Calculated properties

When Al2V3O8 (space group P43212) is calculated with DFT (r2SCAN), the V/N is 10.4 Å³/atom. When Zn2OH(OH) (space group Pmn2_1) is calculated with DFT (r2SCAN), the V/N is 10.6 Å³/atom.